Sn2Hf2N (P-3m1, No. 164) by a learned potential, which relaxed it where DFT didn't -> volume, as a learned potential alone relaxes it 19.50 Å³ per atom, formation energy, as a learned potential alone relaxes it -0.799 eV per atom, energy above rivals, as a learned potential alone relaxes it 199 meV per atom
Ga2Ti4N3 (R-3m) by a learned potential, which relaxed it where DFT didn't -> volume, as a learned potential alone relaxes it 11.97 Å³ per atom, formation energy, as a learned potential alone relaxes it -1.329 eV per atom, energy above rivals, as a learned potential alone relaxes it 39 meV per atom
ZnVAsO6 (P312) by a learned potential, which relaxed it where DFT didn't -> volume, as a learned potential alone relaxes it 9.95 Å³ per atom, formation energy, as a learned potential alone relaxes it -1.814 eV per atom, energy above rivals, as a learned potential alone relaxes it 102 meV per atom
CaLu4Pt2Sn (I4/mcm) by a learned potential, which relaxed it where DFT didn't -> volume, as a learned potential alone relaxes it 23.94 Å³ per atom, formation energy, as a learned potential alone relaxes it -0.888 eV per atom, energy above rivals, as a learned potential alone relaxes it 84 meV per atom
Mo2SrN3 (R3m, No. 160) by a learned potential, which relaxed it where DFT didn't -> volume, as a learned potential alone relaxes it 11.41 Å³ per atom, formation energy, as a learned potential alone relaxes it -0.480 eV per atom, energy above rivals, as a learned potential alone relaxes it 208 meV per atom
TaIn2CsO6 (Cmcm, No. 63) by a learned potential, which relaxed it where DFT didn't -> volume, as a learned potential alone relaxes it 18.77 Å³ per atom, formation energy, as a learned potential alone relaxes it -2.248 eV per atom, energy above rivals, as a learned potential alone relaxes it 145 meV per atom
Mo2N3 (Immm, No. 71) by a learned potential, which relaxed it where DFT didn't -> volume, as a learned potential alone relaxes it 10.54 Å³ per atom, formation energy, as a learned potential alone relaxes it -0.140 eV per atom, energy above rivals, as a learned potential alone relaxes it 263 meV per atom
PtRu2CsP3 (F222, No. 22) by a learned potential, which relaxed it where DFT didn't -> volume, as a learned potential alone relaxes it 23.77 Å³ per atom, formation energy, as a learned potential alone relaxes it -0.540 eV per atom, energy above rivals, as a learned potential alone relaxes it 71 meV per atom
Hf2TiOs (Fm-3m) by the learned potential PET-MAD, at its own relaxed structure and not DFT's -> volume, as a learned potential alone relaxes it 17.80 Å³ per atom, formation energy, as a learned potential alone relaxes it -0.318 eV per atom, energy above rivals, as a learned potential alone relaxes it 96 meV per atom
Ru2BaSb2 (I4/mmm, No. 139) by the learned potential PET-MAD, at its own relaxed structure and not DFT's -> volume, as a learned potential alone relaxes it 24.83 Å³ per atom, formation energy, as a learned potential alone relaxes it -0.532 eV per atom, energy above rivals, as a learned potential alone relaxes it 52 meV per atom
Li2TeO4 (Imma) by the learned potential PET-MAD, at its own relaxed structure and not DFT's -> volume, as a learned potential alone relaxes it 10.86 Å³ per atom, formation energy, as a learned potential alone relaxes it -1.612 eV per atom, energy above rivals, as a learned potential alone relaxes it 48 meV per atom
BiRhTe (P31m) by a learned potential, which relaxed it where DFT didn't -> volume, as a learned potential alone relaxes it 23.95 Å³ per atom, formation energy, as a learned potential alone relaxes it -0.280 eV per atom, energy above rivals, as a learned potential alone relaxes it 145 meV per atom
Pt3Zr3La2 (Cmcm, No. 63) by a learned potential, which relaxed it where DFT didn't -> volume, as a learned potential alone relaxes it 22.08 Å³ per atom, formation energy, as a learned potential alone relaxes it -0.778 eV per atom, energy above rivals, as a learned potential alone relaxes it 92 meV per atom
Au2Zr5O (I4/mmm, No. 139) by a learned potential, which relaxed it where DFT didn't -> volume, as a learned potential alone relaxes it 18.27 Å³ per atom, formation energy, as a learned potential alone relaxes it -1.042 eV per atom, energy above rivals, as a learned potential alone relaxes it 33 meV per atom